Calculated properties

According to scalar-relativistic r²SCAN, the As + Nb system (two neutral atoms in free space) (lowest electronic state found) has a HOMO energy at 0.3 Å of -1.49 eV, a HOMO energy at 0.35 Å of -3.85 eV, a HOMO energy at 0.4 Å of -4.40 eV, a HOMO energy at 0.45 Å of -4.07 eV, a HOMO energy at 0.5 Å of -4.00 eV and a HOMO energy at 0.6 Å of -5.25 eV.

According to scalar-relativistic r²SCAN, the Li + Hf system (two neutral atoms in free space) (lowest electronic state found) has a HOMO energy at 1.5 Å of -3.61 eV, a HOMO energy at 1.6 Å of -3.49 eV, a HOMO energy at 1.8 Å of -3.16 eV, a HOMO energy at 2 Å of -3.00 eV, a HOMO energy at 2.2 Å of -2.87 eV and a HOMO energy at 2.4 Å of -2.76 eV.

At the scalar-relativistic r²SCAN level, the Se + Hf system (two neutral atoms in free space) (lowest electronic state found) shows a HOMO energy at 0.35 Å of -5.63 eV, a HOMO energy at 0.4 Å of -4.90 eV, a HOMO energy at 0.45 Å of -4.68 eV, a HOMO energy at 0.5 Å of -4.71 eV, a HOMO energy at 0.6 Å of -6.33 eV and a HOMO energy at 0.7 Å of -4.65 eV.

At the scalar-relativistic r²SCAN level, an isolated pair of neutral Na and V atoms (lowest electronic state found) shows a HOMO energy at 1 Å of -3.60 eV, a HOMO energy at 1.1 Å of -3.42 eV, a HOMO energy at 1.2 Å of -3.46 eV, a HOMO energy at 1.3 Å of -3.34 eV, a HOMO energy at 1.4 Å of -3.33 eV and a HOMO energy at 1.5 Å of -3.36 eV.